{"compound": "single gas-phase pair of neutral Be and Sc atoms", "system": "zero of energy at infinitely separated atoms, lowest electronic state obtained", "method": "scalar-relativistic Hartree-Fock", "remark": "not checked against measurements", "interaction energy (0.7 Å apart) [eV]": 99.31, "interaction energy (0.8 Å apart) [eV]": 63.18, "interaction energy (0.9 Å apart) [eV]": 40.22, "interaction energy (1 Å apart) [eV]": 26.18, "interaction energy (1.1 Å apart) [eV]": 17.76, "interaction energy (1.2 Å apart) [eV]": 12.67}
{"compound": "the gas-phase abstraction Ir(EtCp)(chd) + OH → Ir(cyclo[C(CHCH3)CHCHCHCH])(chd) + H2O", "system": "chd: 1,3-cyclohexadiene", "method": "transition-state theory with Eckart tunneling on ωB97M-V//ωB97X-D3(BJ)", "remark": "not checked against measurements; overstated, as the saddle lies below the reactants", "log10 of the rate constant in cm³ molecule⁻¹ s⁻¹ (100 °C, high-pressure limit)": -11.9, "log10 of the rate constant in cm³ molecule⁻¹ s⁻¹ (200 °C, high-pressure limit)": -12.2, "log10 of the rate constant in cm³ molecule⁻¹ s⁻¹ (300 °C, high-pressure limit)": -12.3, "log10 of the rate constant in cm³ molecule⁻¹ s⁻¹ (400 °C, high-pressure limit)": -12.4}
{"compound": "O_i in amorphous InGaZnO4 with a low mass density of 5.24 g/cm³", "system": "site-averaged, Fermi level at the conduction band minimum (n-type limit), ½O2 reference", "method": "DD-PBE0", "remark": "a learned potential made the glass; not checked against measurements, and a related check on crystals missed", "formation energy (charge 0) [eV]": 0.92, "formation energy (charge -2) [eV]": -2.21}
{"compound": "the gas-phase reaction MoCl5(thf) → MoCl5 + THF", "system": "thf: tetrahydrofuran", "method": "PBE0-D3(BJ)", "Mo-O distance to the leaving ligand in the reactant [Å]": 2.163, "total Wiberg-Mayer bond order to the leaving ligand": 0.34, "relaxed force constant of the bond that breaks [N/m]": 78, "Bader charge on the leaving ligand in the reactant [e]": 0.13, "electronic dissociation energy to unrelaxed fragments [kJ/mol]": 152}
{"compound": "zinc blende Ge0.5Si0.5", "system": "C interstitial", "method": "r²SCAN", "Bader charge of the C atom (defect charge +1) [e]": -2.03, "Bader charge of the C atom (defect charge 0) [e]": -2.37, "Bader charge of the C atom (defect charge -1) [e]": -2.36}
{"compound": "Ni2Si", "space_group": "Pnma", "system": "jump of one host Si atom into a neighboring Si vacancy, 3.11 Å jump with fractional vector -0.5, 0, 0.27", "method": "PBEsol", "remark": "not checked against measurements; may depend on the cell's size", "energy barrier [eV]": 2.20}
{"compound": "perovskite SrTiO3 with 1 Zr for Ti in 4 formula units", "system": "(001) film clamped to the lattice of SrMoO3, space group P1, pseudocubic axes a ≤ b", "method": "PBEsol on r2SCAN+rVV10 geometries", "remark": "not checked against measurements; for one orientation of the dopants", "mean Born effective charge of Ti along a [e]": 6.45, "mean Born effective charge of Ti along b [e]": 6.46, "mean Born effective charge of Ti along c [e]": 6.29, "mean Born effective charge of O along a [e]": -2.99, "mean Born effective charge of O along b [e]": -2.99, "mean Born effective charge of O along c [e]": -2.98}
{"compound": "wurtzite AlN with Mg on 16.7% of the cation sites and Ta on 8.33% of the cation sites", "system": "(0001) film at -3% biaxial strain, one quasi-random Al36Mg8Ta4N48 cell, uniform polarization reversal through the layered hexagonal structure", "method": "r2SCAN+rVV10", "remark": "not checked against measurements", "switching barrier [meV per formula unit]": 564.7, "energy of the reversed state relative to the start, with the dopants left in place [meV per formula unit]": 6.3, "spontaneous polarization (half the charge switched along c) [μC/cm²]": 142.6}